At the PBEsol+D3(BJ) level, BaCu2Si (R3m, rhombohedral) (remark: doubtful: it includes the strain energy of another functional's geometry) shows an enthalpy of formation of -0.20 eV atom⁻¹.